| Formula | Case | Method | Remark | Result |
|---|---|---|---|---|
| InGaZnO4 in the amorphous phase | Ga atom (bonded to 4 O; to 5 O without the defect; 2.60 Å from the defect) at an O vacancy holding one H (charge -1; as H on metal; the missing O was bonded to 1 In and 2 Ga; nearest metals Ga at 1.5 Å, Zn at 1.6 Å, Zn at 2.3 Å, Ga at 2.5 Å and Ga at 3.0 Å) | LAK on r²SCAN geometries | such values missed their lab check; a learned potential made the glass; metals trap two of the electrons, and in HSE06 such forms are almost never as stable as charge +1 | quadrupole coupling C_Q of ⁷¹Ga 29.2 MHz |
| a-InGaO (In:Ga = 1:2) | Ga atom (bonded to 4 O; 3.71 Å from the defect) at an O vacancy holding one H (charge +1; as H on metal; the missing O was bonded to 4 In; nearest metals In at 2.1 Å, In at 2.2 Å, In at 2.3 Å, Ga at 3.3 Å and In at 3.6 Å) | DFT (r2SCAN) | such values missed their lab check; a learned potential made the glass | quadrupole coupling C_Q of ⁷¹Ga 21.6 MHz; field-gradient asymmetry η 0.43 |
| amorphous In-Ga-Zn oxide (In:Ga:Zn = 1:3:2) | Ga atom (bonded to 4 O at 1.83 to 1.87 Å), defect-free, quenched sample 3 | HSE06 on r²SCAN geometries | such values missed their lab check; a learned potential made the glass; the sign means little, as η is near 1 | quadrupole coupling C_Q of ⁷¹Ga -14.6 MHz |
| a-GaZnO (Ga:Zn = 5:1) | Ga atom (bonded to 4 O; 3.66 Å from the defect) at an O vacancy holding one H (charge -1; as H on metal; the missing O was bonded to 2 Ga and 1 Zn; nearest metals Ga at 1.2 Å, Ga at 1.8 Å, Zn at 2.5 Å, Ga at 3.3 Å and Ga at 3.3 Å) | HSE06 on r²SCAN geometries | such values missed their lab check; a learned potential made the glass; metals trap two of the electrons, and in HSE06 such forms are almost never as stable as charge +1 | quadrupole coupling C_Q of ⁷¹Ga 16.4 MHz |